Computed values

BaCr2GaO8 [P-3], spins ferromagnetic by PBEsol → magnetic moment 0.08 μB/atom